Crystal; Case; Method; Remark; Work function [eV]
clean (100) surface of TiN; full inhibitor layer of 2,2,6,6-tetramethyl-3,5-heptanedione (enol) (bound by Hthd → C11H19O2* + ½ H2), 1.78 nm² surface unit cell, packing density 1.7 molecules/nm²; r2SCAN+rVV10; -; 2.55
clean Ru(0001); full inhibitor layer of (dimethylamino)dimethyl(octyl)silane (bound by SiMe2(nOct)(NMe2) → SiC12H28N* + ½ H2), 1.57 nm² surface unit cell, packing density 1.9 molecules/nm²; r2SCAN+rVV10; a molecule has in effect broken; 3.15
bare cubic TaN(100), distorted; full inhibitor layer of pyridine (bound by pyridine → C5H4N* + ½ H2), 1.54 nm² surface unit cell, packing density 5.2 molecules/nm²; r2SCAN+rVV10; "its electronic state is in doubt; r2SCAN+rVV10's magnetism here may be an artefact"; 2.23